[LAK on r2SCAN geometries] amorphous InGaZnO4 of low density (4.75 g/cm³), Zn atom (bonded to 3 O; 2.67 Å from the defect) at interstitial H (charge -1; as a hydroxyl; nearest metals Ga at 2.4 Å, Zn at 2.7 Å, In at 2.7 Å, In at 2.9 Å and Ga at 2.9 Å) (remark: such values missed their lab check; a learned potential made the glass; it may ionize in a larger cell; metals trap two of the electrons, and in HSE06 such forms are almost never as stable as charge +1): ⁶⁷Zn quadrupole coupling constant (C_Q) = 49.2 MHz